First-principles data

RPBE on rescaled r2SCAN geometries gives a freestanding 2.4-nm-thick (111)-oriented thin film of Al2Sc (#227) (slab of 21 atomic layers cleaved to leave Al 1.64 Å above the underlying Sc plane on each face) a Fermi-level DOS per atom of 0.632 states/(eV atom). DFT-PBEsol predicts that randomly distributed substitutional Cu on Ti sites in TiN (#225) (Ti-site fraction 24%, overall site fraction 12.0/100) has a Fermi-level DOS per atom of 0.26 states/(eV atom). r2SCAN on PBEsol geometries predicts that randomly placed V atoms on Ru sites in Ru (P63/mmc) (12.0 per 100 lattice sites) has a Fermi-level DOS per atom of 0.81 states/(eV atom). LDA on PBEsol geometries predicts that randomly placed Ta atoms on Sc sites in Al3Sc (Pm-3m) (5.8 per 100 lattice sites, or 23% of the Sc sites) has a Fermi-level DOS per atom of 0.35 states/(eV atom). DFT-r2SCAN gives a freestanding 0.73-nm-thick (100)-oriented thin film of PtAl (#198) (6 atomic layers, both surfaces ending in Al/Pt, truncated 0.92 Å above the next Al/Pt layer, ordered top-side N adsorbate layer, 4.2 × 10¹⁴ atoms/cm²) (remark: the adsorbed layer is unstable against desorbing as molecules) a density of states at the Fermi energy per conductor atom of 0.298 states/(eV atom). RPBE on rescaled r2SCAN geometries predicts that a free-standing 0.65 nm diameter [0001] nanowire of TaSi2 (P6222) (15 atoms per repeat, as Ta5Si10) (remark: partly reconstructed from the ideal cut) has a Fermi-level DOS per atom of 0.250 states/(eV atom). LDA on PBEsol geometries gives randomly placed Zr vacancies in Zr4Al3 (P6/mmm) (6.2 per 100 lattice sites, or 11% of the Zr sites, begun with parallel moments) (remark: many defects may have changed form on relaxing; relaxed without spin) a Fermi-level DOS per atom of 0.69 states/(eV atom). RPBE on rescaled r2SCAN geometries gives a freestanding 0.41-nm-diameter nanowire oriented along the [001] direction of HfSi2 (#63) (HfSi2 per period, 3 atoms in total) (remark: functionals differ widely on its moments; another spin state competes) a Fermi-level DOS per atom of 1.38 states/(eV atom). DFT-PBEsol gives randomly distributed substitutional Ar on Rh sites in Rh (#225) (N_defects/N_sites = 2.9/100) a Fermi-level DOS per atom of 1.3 states/(eV atom). PBEsol + non-self-consistent spin-orbit coupling on rescaled r2SCAN geometries predicts that a free-standing 0.8 nm diameter [110] nanowire of OsAl (Pm-3m) (16 atoms per repeat, as Al8Os8) (remark: partly reconstructed from the ideal cut; functionals differ widely on its moments; its moments gain little, and may vanish with more k-points; run without spin, though it may be magnetic) has a Fermi-level DOS per atom of 0.754 states/(eV atom). PBEsol + non-self-consistent spin-orbit coupling on rescaled r2SCAN geometries gives a freestanding 1.13-nm-thick (11-20)-oriented thin film of MoP (#187) (7-atomic-layer slab, ordered N adsorption on the top side at a coverage of 5.6 × 10¹⁴ atoms/cm²) (remark: functionals differ widely on its moments) a density of states at the Fermi energy per conductor atom of 0.705 states/(eV atom). LDA on PBEsol geometries predicts that randomly distributed substitutional Cl on Mo sites in Mo (#229) (N_defects/N_sites = 6.0/100) has a Fermi-level DOS per atom of 0.63 states/(eV atom).